{"formula": "pristine (0001) facet of β-phase Si3N4", "case": "surface Si atom (bonded to 4 N; 0.3 Å below the adsorbate-free surface's top heavy atom) beside reacted MoF6 (split into F3Mo (on N) and 3 × F (on Si)), 0.67 nm⁻² coverage", "xc": "r2SCAN+rVV10", "remark": "the surface is metastable, as it has a lower form; other products may be lower", "minimum bond distance r_min(Si–N) [angstrom]": 1.68, "maximum bond distance r_max(Si–N) [angstrom]": 1.81}